At the HSE06 level, a neutral vacancy on the As sublattice in SnSi₂As₄ (P-42m, #111) (28-atom host supercell) shows a calculated largest spacing between adjacent energy levels near the Fermi level of 0.225 eV and a calculated HOMO-LUMO gap of 0.000 eV.

At the PBEsol level, Se substituting for Te in Y4As3Te (P63/mmc) (1 in 6) shows an energy of substitution of -0.60 eV.